Simulation summary

r2SCAN+U+rVV10 run on CuTa2F12 [P-1, #2] finished: nearest neighbours (Ta–F) = 1.84 Å, nearest neighbours (Cu–F) = 1.89 Å
r2SCAN+rVV10 run on C15H24N2O4 [P1, #1] finished: mean Bader basin volume (C) = 8.8 Å³, mean Bader basin volume (H) = 5.6 Å³, mean Bader basin volume (O) = 16.3 Å³, mean Bader basin volume (N) = 12.1 Å³
r2SCAN run on HfPt8 [I4/mmm, #139] finished: mean Bader basin volume (Hf) = 10.9 Å³, mean Bader basin volume (Pt) = 16.2 Å³
r2SCAN run on Ge2ON2 [Imm2] finished: elastic constant (C44) = 55.5 GPa, elastic constant (C55) = 92.9 GPa, elastic constant (C66) = 21.8 GPa